Formula; Space group; Method; Remark; net magnetization [μB per atom]
hexagonal Ti₄GaC₃; P6₃/mmc, #194; r2SCAN; -; 0.00
BaPdAg; P63/mmc; r2SCAN; -; 0.00
Rb2ZrF6; Cmcm; r2SCAN; -; 0.00
orthorhombic Ba₄Pd₃As₃; Amm2, #38; r2SCAN; -; 0.00
rhombohedral Pb₆BeI₁₄; R3, #146; r2SCAN+rVV10; -; 0.00
tetragonal Pu₂Ni₂Sn; P4/mbm, #127; r2SCAN; -; 0.00
monoclinic K₄Tl₁₆U₅O₂₅; Cm, #8; PBEsol; -; 0.00
triclinic Tl₈Si₃Te₃Se₇; P1, #1; HSE06+D3; -; 0.00
tetragonal FeAsO₄; I4̄, #82; r2SCAN+U; -; 0.00
tetragonal Ra₂BaTiO₅; P4mm, #99; r2SCAN; -; 0.00
EuCo2P2; I4/mmm; r2SCAN; the magnetic order is undecided; 1.63
hexagonal Cu₂Ta₃PS₄; P6̄m2, #187; LDA; -; 0.00
cubic Ca₃AsN; Pm3̄m, #221; r2SCAN+rVV10; -; 0.00
hexagonal Hf₂InN; P6₃/mmc, #194; r2SCAN; -; 0.00
tetragonal NiIr₂Zn; P4/mmm, #123; r2SCAN; -; 0.00
orthorhombic Ba₅Pd₄As₄; Immm, #71; PBEsol; -; 0.00